{"formula": "NbV/amorphous silica stack", "xc": "r2SCAN meta-GGA", "remark": "a learned potential made the glass", "gate electrode EWF [eV]": 3.91, "workfunction of the detached gate metal [eV]": 3.87, "unrelaxed Wad [J/m^2]": 2.23}
{"formula": "CdW on amorphous ZrO2", "xc": "r2SCAN meta-GGA", "remark": "a learned potential made the glass; this method failed a lab check: effective work function on HfO₂", "gate electrode EWF [eV]": 3.96}
{"formula": "iridium/amorphous zirconia stack", "xc": "r2SCAN meta-GGA", "remark": "a learned potential made the glass; this method failed a lab check: effective work function on HfO₂", "gate electrode EWF [eV]": 4.80}
{"formula": "Hf3Ga/amorphous hafnium oxide stack", "xc": "r2SCAN meta-GGA", "remark": "a learned potential made the glass; this method failed a lab check: effective work function on HfO₂", "gate electrode EWF [eV]": 3.61}
{"formula": "FeNb/amorphous hafnium oxide stack", "xc": "r2SCAN meta-GGA", "remark": "a learned potential made the glass; this method failed a lab check: effective work function on HfO₂", "gate electrode EWF [eV]": 3.72}
{"formula": "trititanium aluminide/amorphous zirconia stack", "xc": "r2SCAN meta-GGA", "remark": "a learned potential made the glass; this method failed a lab check: effective work function on HfO₂", "gate electrode EWF [eV]": 3.74}
{"formula": "NiSc/amorphous silica stack", "xc": "r2SCAN meta-GGA", "remark": "a learned potential made the glass", "gate electrode EWF [eV]": 3.35, "workfunction of the detached gate metal [eV]": 2.99, "unrelaxed Wad [J/m^2]": 2.29}
{"formula": "LuZr/amorphous zirconia stack", "xc": "r2SCAN meta-GGA", "remark": "a learned potential made the glass; this method failed a lab check: effective work function on HfO₂", "gate electrode EWF [eV]": 3.64}
{"formula": "Ba3Be/amorphous zirconia stack", "xc": "r2SCAN meta-GGA", "remark": "a learned potential made the glass; this method failed a lab check: effective work function on HfO₂", "gate electrode EWF [eV]": 3.56}
{"formula": "Ga on amorphous HfO2", "xc": "r2SCAN meta-GGA", "remark": "a learned potential made the glass; this method failed a lab check: effective work function on HfO₂", "gate electrode EWF [eV]": 3.89}
{"formula": "Pt3Os/amorphous hafnium silicate stack", "xc": "r2SCAN meta-GGA", "remark": "a learned potential made the glass; this method failed a lab check: effective work function on HfO₂", "gate electrode EWF [eV]": 5.16}
{"formula": "Zr3Rh/amorphous alumina stack", "xc": "r2SCAN meta-GGA", "remark": "a learned potential made the glass; this method failed a lab check: effective work function on HfO₂", "gate electrode EWF [eV]": 3.73}